First-principles data

When the band of the Si-O stretch of O bonded to Hf and Si (mixed with the bend of OH bonded to Si; 2 modes per cell) at the reacting site before the step O-H* + O-Hf(NEtMe)3* → (O)2Hf(NEtMe)2* + HNEtMe (earlier: Hf(NEtMe)4 binds at O-H and loses NEtMe as HNEtMe) on a-SiO2 (4.1 OH/nm²) (cell area 1.5 nm²) is calculated with r²SCAN+rVV10 (remark: one small patch, and a learned potential made the glass), the bond length averaged over the stretching bonds is 1.612 angstrom, the interatomic force constant along the bond axis, from the Cartesian Hessian is 26.2 eV/Å² and the fraction of the band's vibrational character from the assigned motion is 31 %.